First-principles data

Calculations on M'-yttrium tantalate (+3.6% [010]/[001] shear strain) with optB88-vdW yield a directionally averaged hole effective mass (harmonic mean) of 2.011 m_e.